When the reaction O-H* + SiCl4 → O-SiCl3* + HCl on a-HfO2 slab with 6.7 surface OH per nm² (1.19 nm² cell) is calculated with rev-vdW-DF2//r2SCAN+rVV10 (remark: not checked against measurements; one patch of a glass that a learned potential made), the ΔE_rxn (separated reactants → adsorbed products) is -1.00 eV, the overall reaction energy, separated reactants to separated products is -0.73 eV and the desorption energy of the gaseous by-product is 0.27 eV.